First-principles data

Task: estimate the DFT (PBEsol) result for Se3MoO12 (space group #75).
Answer: ρ_calc 4.044 g/cm³, mean NN distance 1.708 Å, cell length a 4.859 Å, unit cell dimension c 9.128 Å and avg. NN distance at the Se site (5 neighbors) 1.777 Å

Q: What does DFT (PBE) give for cubic palladium disulfide?
A: The ρ_calc is 5.350 g/cm³, the mean NN distance is 2.215 Å, the cell length a is 5.960 Å and the avg. NN distance at the S site (4 neighbors) is 2.412 Å.
Measurements on PdS2 (orthorhombic, Pbca) find a density of 4.71 g/cm³.

Q: What does DFT (PBEsol) give for Mg3SSeTe (space group #44)?
A: The ρ_calc is 3.192 g/cm³, the mean NN distance is 2.559 Å, the cell length a is 4.272 Å, the b-axis length is 4.275 Å, the unit cell dimension c is 17.75 Å and the avg. NN distance at the Mg site (4 neighbors) is 2.603 Å.

Task: estimate the DFT (PBEsol) result for RuCo (space group #221).
Answer: ρ_calc 11.08 g/cm³, mean NN distance 2.497 Å, cell length a 2.883 Å and minimum distance from Ru to any other atom 2.497 Å

Q: What does DFT (PBEsol) give for cesium platinide (space group #194)?
A: The ρ_calc is 7.154 g/cm³.

Task: estimate the DFT (PBEsol) result for B2 MgAg.
Answer: ρ_calc 6.207 g/cm³, mean NN distance 2.843 Å, cell length a 3.282 Å and avg. NN distance at the Mg site (8 neighbors) 2.843 Å
In the lab, it shows a density of 6.111 g/cm³ (beta', single crystal, 77 K) and a = 3.32 Å (B2).

Q: What does DFT (PBE) give for Sn3Ge2 (space group P4/mbm)?
A: The ρ_calc is 6.726 g/cm³, the mean NN distance is 3.040 Å, the cell length a is 8.021 Å, the unit cell dimension c is 3.848 Å and the average distance from the Sn site to the atoms in its nearest-neighbour shell is 3.413 Å.

Q: What does PBE+D3(BJ) give for Al2B2N3Sb (space group P3m1)?
A: The ρ_calc is 4.502 g/cm³, the mean NN distance is 1.792 Å, the cell length a is 2.836 Å, the unit cell dimension c is 12.68 Å and the average distance from the Sb site to the atoms in its nearest-neighbour shell is 2.704 Å.

Q: What does r2SCAN meta-GGA give for Ca2SnPCl3 (space group #123)?
A: The ρ_calc is 2.952 g/cm³, the mean NN distance is 2.846 Å, the cell length a is 5.771 Å, the unit cell dimension c is 5.679 Å and the avg. NN distance at the Cl site (4 neighbors) is 2.870 Å.

Task: estimate the DFT (PBE) result for Sr2CrVO6 (space group #123) (P4/mmm-ordered, unlike-pair fraction 33%).
Answer: ρ_calc 5.394 g/cm³ and mean NN distance 2.070 Å

Task: estimate the DFT (PBEsol) result for Co2NiSi6 (space group #12) (C2/m ordered phase).
Answer: ρ_calc 5.056 g/cm³, mean NN distance 2.294 Å, cell length a 6.522 Å, b-axis length 11.28 Å, unit cell dimension c 6.535 Å and conventional unit cell angle β 109.4 deg

Q: What does r2SCAN meta-GGA give for Zr2GeSiTe8 (space group #47)?
A: The ρ_calc is 5.697 g/cm³, the mean NN distance is 2.804 Å, the cell length a is 4.127 Å, the b-axis length is 9.588 Å, the unit cell dimension c is 9.606 Å and the avg. NN distance at the Zr site (6 neighbors) is 2.856 Å.